Calculated properties

According to PBE0-D3(BJ), the gas-phase reaction SiH3OCH(CH3)2 → CH3C(CH3)O + SiH4 has a magnitude of the imaginary vibrational wavenumber at the saddle point of 746 cm⁻¹, a TS C···H distance (bond cleavage) of 1.503 Å, a TS Si···O distance (bond cleavage) of 2.026 Å and a length of the forming Si-H bond in the transition state of 1.597 Å. At the transition-state theory with Eckart tunneling on PW6B95-D3(BJ)//ωB97X-D3(BJ) level, the protonolysis reaction Zn(CH3)2(g) + CH3OH(g) → Zn(CH3O)(CH3)(g) + CH4(g) (remark: the same calculation in ωB97M-V missed its lab check on rates) shows a log10 rate constant (cm3 molecule-1 s-1, 100 °C, high-P limit) of -22.2, a log10 rate constant (cm3 molecule-1 s-1, 200 °C, high-P limit) of -20.4, a log10 rate constant (cm3 molecule-1 s-1, 300 °C, high-P limit) of -19.1 and a log10 rate constant (cm3 molecule-1 s-1, 400 °C, high-P limit) of -18.1. According to transition-state theory on r²SCAN+rVV10, HfI4 adsorbed on a full inhibitor layer of 3-hexyne (bound by hexyne → C6H9* + ½ H2; 2.7 per nm²) on bare Cu(111) (1.48 nm² cell) (remark: not checked against measurements; the inhibitors move aside, over an unknown barrier; with estimated vibrations) has an Arrhenius activation energy Ea,des for desorption of the intact molecule, T = 250 °C of 1.30 eV, a log10 of the prefactor of molecular desorption in s⁻¹ at 250 °C of 18.2, a log10 of the molecular desorption rate constant in s⁻¹ at 150 °C of 2.6, a log10 of the molecular desorption rate constant in s⁻¹ at 250 °C of 5.6 and a log10 of the molecular desorption rate constant in s⁻¹ at 350 °C of 7.6. According to r²SCAN+rVV10, the reaction Si-C + HCl → Si-Cl + H-C of one molecule with one Si-C bond in organosilicate glass (SiCOH) with CH2 as a quarter of its bridges (modelled as Si32C16O48H32) (at one 1.86 Å bond picked as typical, with the attacked Si bonded to 2 O and 2 C, and the leaving C to 2 H and 2 Si at angles of 107°, 110° and 115° to the bond) (remark: not checked against measurements; the glass is a bond-switching model) has a relative energy ΔE of the reactant complex (free gas + empty glass = 0) of 0.04 eV. According to r²SCAN+rVV10, the reaction Ru(EtCp)2 → C14H17Ru* + H* (by C-H scission; Ru(EtCp)2 = bis(ethylcyclopentadienyl)ruthenium) at a full inhibitor layer of bis(dimethylamino)dimethylsilane (bound by SiMe2(NMe2)2 → SiC4H12N* + C2H6N*; 1.3 per nm²) on bare W(110) slab (1.48 nm² supercell) (remark: an unconfirmed saddle; the inhibitors move aside, over an unknown barrier) has a reacting C-H distance at the transition state of 1.43 Å, a reacting H-W distance at the transition state of 2.26 Å and a reacting C-W distance at the transition state of 2.34 Å. According to HSE06 on r²SCAN geometries, a Zn atom (bonded to 4 O; 3.16 Å from the defect) at interstitial H (charge -1; as H on metal; nearest metals Zn at 1.6 Å, Zn at 2.7 Å, Zn at 2.8 Å, Zn at 3.0 Å and Zn at 3.2 Å) in amorphous Ga-Zn oxide (Ga:Zn = 1:5) (remark: such values missed their lab check; a learned potential made the glass; usually not the lowest form at this charge; includes a lasting rearrangement of the glass) has a ⁶⁷Zn quadrupolar coupling constant C_Q of -21.8 MHz. At the harmonic transition-state theory on r²SCAN+rVV10//rev-vdW-DF2 level, the reaction Ir(CH2CHCH2)3* + H* → Ir(CH2CHCH2)2* + CH3CHCH2* on the Ir(211) surface (remark: the same calculation in rev-vdW-DF2 missed its lab check on barriers; a much lower path may exist; only an estimate, as no saddle converged) shows a log10 of the forward rate constant in s⁻¹ at 200 °C, per site at unit coverages of -6.8, a log10 of the forward rate constant in s⁻¹ at 300 °C, per site at unit coverages of -3.2, a log10 of the forward rate constant in s⁻¹ at 400 °C, per site at unit coverages of -0.7 and a common logarithm of the rate constant of the back reaction in s⁻¹ per site, at 300 °C and unit coverages of -8.3. At the r2SCAN meta-GGA level, nickel monoaluminide (NiAl) (space group Pm-3m) (under uniaxial compression along [110], all other stress components relaxed) shows a lateral strain ε_lat normal to the plane containing the load axis and [001] at 12% longitudinal compressive strain of -2.7 % and a lateral strain ε_lat normal to the plane containing the load axis and [001] at 14% longitudinal compressive strain of -2.8 %. According to LC-ωPBE-D3(BJ)/SMD//B3LYP-D4 with no outer waters, the exchange equilibrium [Ge(OH)6]^2- + C2H5NO2 <=> [Ge(C2H4NO2)(OH)5]^2- + H2O in aqueous medium (ligand, in any protonation state: glycinate) (remark: not checked against measurements, and ωB97M-V/SMD's mean absolute error on binding constants is 8.1 log units) has a log K at 25 °C of 5.2. At the CCSD(T)//ωB97X-D3(BJ) level, the gas-phase dissociative electron attachment e⁻ + CH2ClI → CH2I⁻ + Cl (remark: not checked against measurements) shows a reaction threshold energy from thermochemistry at 0 K of 2.19 eV. At the r²SCAN+rVV10 on rev-vdW-DF2 geometries level, an ordered monolayer of the carboxylic acid C12H24O3 (R-COOH → RCOO* + H*, R = 11-hydroxyundecyl, H* on a surface anion) on Al2O3(0001) (α phase, clean surface) (5.11 molecules/nm², 1 per cell) (remark: this kind of calculation missed its lab check; such changes were mostly too negative) shows a vacuum level shift ΔE_vac on coating, excluding band bending of -1.16 eV. At the DD-RSH-CAM level, Sb on Ga's site in zinc-blende GaAs (space group F-43m) shows a zero-phonon line (ZPL) for hole capture at q = +1 of 0.81 eV, a Franck–Condon relaxation energy on hole trapping by the +1 charge state of 0.27 eV, an average vibrational quantum for hole capture by a center of charge +1 of 24 meV, a S (Huang–Rhys, lower bound) for h⁺ capture at q = +1 of 11.2, a ΔEb (classical, nonradiative hole capture, q = +1) of 0.28 eV and a PL peak position for radiative hole capture by the +1 charge state of 0.55 eV. According to ωB97M-V//ωB97X-D3(BJ), formation of rearranged CF3CFCF2CF3⁺ from C4F10⁺ by F-atom loss in the gas phase (parent molecule: decafluorobutane) (remark: not checked against measurements) has a dissociation energy D_0 of 2.26 eV. At the transition-state theory on rev-vdW-DF2//r²SCAN+rVV10 level, the reaction [CH3S]* + Ru(EtCp)2 → EtCp* + [CH3S]Ru(EtCp) (Ru(EtCp)2 = bis(ethylcyclopentadienyl)ruthenium) at a full inhibitor layer of methanethiol (bound by MeSH → CH3S* + ½ H2; 6.3 per nm²) on bare Ru(0001) (1.57 nm² cell, gas at 10 Pa) (remark: not checked against measurements; from a constrained structure, not a true saddle; with estimated vibrations) shows a log10[k(250 °C)/s⁻¹] for the adsorbed precursor state reacting of -28.9. According to transition-state theory on HSE06-D3(BJ)//r²SCAN+rVV10, the reaction SiMe2(nBu)(NMe2) → SiMe2(nBu)* + NMe2* (SiMe2(nBu)(NMe2) = butyl(dimethylamino)dimethylsilane) on amorphous HfO2 with 6.7 OH per nm² (1.19 nm² cell, gas at 10 Pa) (remark: r2SCAN+rVV10 missed its lab check on sticking probabilities; a lower path may exist; crowded by its periodic images; one patch of a glass that a learned potential made; with estimated vibrations) has a log10[k(250 °C)/s⁻¹] for the adsorbed precursor state reacting of -5.4. At the CCSD(T)//ωB97X-D3(BJ) level, the gas-phase electron-impact dissociative ionization InF2 + e⁻ → F⁺ + InF + 2e⁻ (remark: not checked against measurements) shows a reaction threshold energy from thermochemistry at 0 K of 19.83 eV. According to DD-RSH-CAM, the point defect C_{Al} in InAl7N8 (space group Cm) (ordered alloy, Wyckoff position 4b, coordinated by 4 N at an average distance of 1.89 Å) (remark: this method missed its lab check on levels) has a PL FWHM (300 K, hole capture, initial charge 0) of 0.69 eV. At the rev-vdW-DF2 level, CH3N(C)CH2CN(CH)CH3 adsorbed on Co(0001) (remark: this method missed its lab check) shows a ΔEf (vs. CH4(g), NH3(g), H2(g)) of 6.68 eV. At the r²SCAN + Boltzmann transport with a constant relaxation time level, NaHg2 (space group P6/mmm) (r2SCAN-relaxed structure) (remark: this method missed its lab check on Hall coefficients for a constant mean free path; the lattice has imaginary phonons at 295 K in one or more functionals; a component's sign depends on the scattering that is assumed) shows an ordinary Hall coefficient R0 at 295 K in a weak field parallel to a (negative for electron-like carriers) of -0.711 ×10⁻¹⁰ m³/C, a low-field ordinary Hall coeff. (295 K, B ∥ c, n-type negative) of 0.026 ×10⁻¹⁰ m³/C and an ordinary Hall coefficient R0 in the weak-field limit at 295 K, averaged over directions (negative for electron-like carriers) of -0.465 ×10⁻¹⁰ m³/C. At the TASK on r²SCAN geometries level, c-Ge (Fd-3m) at a substitutional N doping level of 2.0×10²⁰ cm⁻³ (atomic fraction 0.463%) (neutral dopants arranged periodically, fixed undoped r2SCAN cell, without spin-orbit interaction, Ec evaluated at L) (remark: not checked against measurements) shows a VBM shift upon doping, with host-core alignment of -0.025 eV, a band-unfolding weight of the VBM state of 97 %, a projection of the VBM state onto N of 0.6 %, a shift of the conduction band minimum on doping, referenced to the host atomic cores of 0.019 eV, a Bloch character retained by the conduction band edge of 89 % and a N-projected weight of the conduction-band edge of 0.7 %. According to DFT (PBEsol), the band of the skeletal bend at N bonded to two C and Hf (mixed with the skeletal bend at Hf bonded to two N and two O; 2 modes per cell) at the reacting site after the step O-H* + O-Hf(NEtMe)3* → (O)2Hf(NEtMe)2* + HNEtMe (earlier: Hf(NEtMe)4 binds at O-H and loses NEtMe as HNEtMe) on amorphous SiO2 with 4.1 OH per nm² (1.5 nm² cell) (remark: not checked against measurements; one small patch, and a learned potential made the glass; the product may have lower forms; rough, from few k-points) has an IIR per cell (in-plane, x + y) of 27 km/mol. According to CCSD(T)//ωB97X-D3(BJ), the gas-phase dissociative electron attachment e⁻ + SnFI2 → SnFI + I⁻ (remark: not checked against measurements) has a reaction threshold energy from thermochemistry at 0 K of -2.19 eV. According to r²SCAN+rVV10 with HSE06 band edges, the point defect Ni_{Mo} in 3R-molybdenum disulfide (remark: a charge may not be stable; this method missed its lab check) has a highest stable charge state of 1 e and a lowest stable charge state of -2 e. At the ωB97X-D3(BJ) level, gaseous Mo(CO)(PF3)⁺ (sextet, cation of: carbonyl(trifluorophosphine)molybdenum) (remark: a ground state's spin is unsure) shows a charge on the Mo atom from Hirshfeld population analysis (HPA) of 0.51 e, a carbonyl ligand Hirshfeld charge q(CO) of 0.20 e, a Hirshfeld charge on coordinated phosphorus trifluoride of 0.29 e, an unpaired spin population on molybdenum from Hirshfeld analysis of 4.63, a Hirshfeld spin on the bound CO of 0.20 and a Hirshfeld spin population on the trifluorophosphine ligand of 0.18.